Crystal	Symmetry	Functional	Mean bond length between the V site and its 14 nearest neighbours [Å]
TaW2Ti4V2	C2/m	r2SCAN	2.912